Computed values

monoclinic ordered Al0.5In0.5GaNAs (#6), (001) plane strained biaxially by +4.5% by r²SCAN+SOC => energy relative to the unstrained cell 43.95 meV/atom, mean in-plane stress, positive in tension 8.631 GPa
trigonal BaIrO6Rh (#149) by HISS (remark: doubtful) => calculated band gap 0.83 eV
monoclinic NiSi4Ti (#12) by r²SCAN-L => density of states within about 0.4 eV of the Fermi level 0.370 states/eV per atom
monoclinic Ir2TaZr (#6) by optB88-vdW => density of states within about 0.2 eV of the Fermi level 0.624 states/eV per atom, mean Fermi velocity 3.819 10⁵ m/s
monoclinic AsBr2Pb4Sb (#10) by r²SCAN => lattice constant a 7.747 Å, lattice constant b 4.484 Å, lattice constant c 7.919 Å, density 7.576 g/cm³, mean distance to the nearest neighbour 3.094 Å, β of the conventional cell 109.2 °
tetragonal MgS3Zn2 (#119), pressure: 3 GPa by r²SCAN => volume 19.8 Å³ per atom
orthorhombic ordered YSc0.5Al0.5N2 (#47) by HSE => calculated band gap 1.43 eV
orthorhombic CuPdSn8 (#21) by GGA-PBEsol => density of states within about 0.2 eV of the Fermi level 0.409 states/eV per atom, shear modulus (Hill average) 23.92 GPa, Young's modulus (Hill average) 63.96 GPa, Poisson's ratio (Hill average) 0.337, longitudinal speed of sound in a polycrystal 3.501 km/s, transverse speed of sound in a polycrystal 1.736 km/s